Computed values

According to SevenNet-l3i5 (machine-learned potential), Mg2Zn2HfSnO8 (C2/m) (remark: without LO-TO splitting) has a top optical phonon of 654 cm-1. At the HSE06 level, MoRhNi (P6<sub>3</sub>/mmc, hexagonal) (remark: doubtful; without LO-TO splitting) shows a top optical phonon of 261 cm-1. According to MACE-MPA-0 (machine-learned potential), Au<sub>3</sub>In (Pmmn, orthorhombic) ((001) biaxial strain, ε = +0.75%) (remark: without LO-TO splitting) has a top optical phonon of 123 cm-1. According to HSE06, CuAgB<sub>2</sub>S<sub>4</sub> (I-4, tetragonal) (+2.4% equibiaxial strain in (100), other strain components zero) (remark: without LO-TO splitting) has a top optical phonon of 646 cm-1.